Computed values

At the r2SCAN+rVV10 level, a free-standing (-111) film of 10 cation layers cut from monoclinic (P21/c) Hf0.5Zr0.5O2 (Hf and Zr in alternate planes, bare) (remark: this method missed its lab check) shows a change from the bulk in the spacing between cation layers 7 and 8 (counted from the face with the higher vacuum level) of 0.1 %, a change from the bulk in the spacing between cation layers 8 and 9 (counted from the face with the higher vacuum level) of 0.1 % and a change from the bulk in the spacing between cation layers 9 and 10 (counted from the face with the higher vacuum level) of 0.6 %.

According to r2SCAN+rVV10, a Pca2_1 ZrO2 (011) slab in vacuum (8 cation layers) (polarization along c, H2O adsorbed on both sides, 3 per side per 38 Å² surface cell) (remark: not checked against measurements) has a change from the bulk in the spacing between cation layers 7 and 8 (counted from the polarization's positive face) of 1.5 %.

At the r2SCAN+rVV10 level, a Pca2_1 HfO2 (101) slab in vacuum (8 cation layers) (polar along c, added OH⁻/H⁺ ion pairs at 1 per 36 Å² cell, anion on the positive face and cation on the negative) (remark: not checked against measurements) shows a change from the bulk in the spacing between cation layers 7 and 8 (counted from the polarization's positive face) of -10.9 %.